PBEsol on HSE06 geometries gives Ta(Ga) in gallium arsenide (GaAs) (charge 0, spin 1, about Td symmetry, nucleus: As with 4 Ga at 2.45 to 2.46 Å, 6.2 Å from the atom with the most spin, mean of 12 alike) a ⁷⁵As nuclear quadrupole coupling constant of -1.86 MHz and a Voronoi spin population of the atom of 0.005 electrons.